{"formula": "gaseous cyclopentanone", "xc": "ωB97X-D3(BJ)", "C-O bond length [Å]": 1.207, "shortest C-C bond length [Å]": 1.528, "longest C-C bond length [Å]": 1.533, "shortest C-H bond length [Å]": 1.100, "longest C-H bond length [Å]": 1.105}